Simulation summary

Calculations on MgCo2 (Fd-3m) (spins parallel) with DFT-r2SCAN yield a net magnetic moment μ of 1.06 μB per atom.